First-principles data

Within DFT-PBEsol, ScInAl2N4 in I-4 (-3% biaxial strain in the (001) plane) is found to have a static dielectric constant of 10.5.

trigonal titanium dioxide (TiO2) in P3221 was studied in DFT-PBEsol, where its static dielectric constant equals 8.1. Experiment gives TiO2 (rutile, P42/mnm) a static permittivity of 173 (single crystal, along the principal crystal axis).

Within DFT-PBEsol, α-cesium chloride in Pm-3m is found to have a static dielectric constant of 8.3. In the lab, it shows a static permittivity of 6.89 (CsCl structure, 200 K).

Within DFT-PBEsol, tetragonal TiSnSr2O6 in I4/m is found to have a static dielectric constant of 30.8.

monoclinic Rb2O6IBr in Cm was studied in DFT-PBEsol, where its static dielectric constant equals 7.5.

Within DFT-PBEsol, rhombohedral gallium phosphide (GaP) in R-3m (+1.2% (0001) biaxial strain) (remark: doubtful) is found to have a static dielectric constant of 14.0. When unstrained GaP (F-43m) is measured, the static permittivity is 11.2 (300 K).

trigonal ordered CaCl1.5Br0.5 in P3m1 was studied in PBE+D3(BJ), where its static dielectric constant equals 5.4.

B1 zinc oxide (+1.6% (001) biaxial strain) was studied in DFT-PBEsol, where its static dielectric constant equals 33.3. Measurements on unstrained ZnO (P63mc) find a static permittivity of 8.33.

Within DFT-r2SCAN, orthorhombic SnCdLi2S4 in Pmn21 (+2.4% (001) biaxial strain) is found to have a static dielectric constant of 7.8.

WMoS2Se2 in P-6m2 (-4.5% biaxial strain in the (0001) plane, other dimensions held) was studied in PBE+D3(BJ), where its static dielectric constant equals 14.3.

Within DFT-PBEsol, monoclinic CuNaH2Se2 in C2 is found to have a static dielectric constant of 7.6.

Within DFT-PBE, Al2SeS in Pmn21 (+1% uniaxial strain along [001], other dimensions held) is found to have a static dielectric constant of 9.3.